formula & symmetry & functional & result \\
\hline
Ga2Ru3Ta & P4/mmm & HISS & calculated band gap 0.00 eV \\
MgPb2SSe2 & Cmc21 & PBEsol & electron effective mass 0.18 m_e \\
AgAu2ClSe3Te & Cm & AK13 & hole mass (harmonic mean over directions) 0.638 m_e \\
IrMnRhTa & Pmmm & optB88-vdW & density of states within about 0.4 eV of the Fermi level 0.798 states/eV per atom; spin polarisation near the Fermi level -25.24 %; largest spin moment on one atom 2.044 μB \\